DFT results

formula  system  method  remark  mean r(O-H) in the group before the kick [Å]  O-H distance at its nearest contact with the surface (before the kick) [Å]  net charge of the group from Bader analysis before the impulse [e]  Bader charge on the kicked O atom before the kick [e]
hydroxylated monoclinic HfO₂(1̄11) (2.3 terminal and 2.3 bridging OH per nm²) with 6.1 HF per nm² added  recoil ejection of H2O from the surface, outward-normal kick to the whole H₂O, not covalently bound to the surface, O topmost, 1.31 nm² surface cell at 0 K  r²SCAN  -  0.97  1.58  0.05  -1.30
HCl-modified (5.2 nm⁻²) reconstructed a-InGaZnO₄ surface with OH  recoil ejection of H2O from the surface, H₂O kicked as a whole along the outward surface normal, no covalent bonds to the surface, O 1.08 Å below the highest atom, 1.16 nm² cell, 0 K  r²SCAN  a learned potential made the glass  0.97  1.44  0.03  -1.36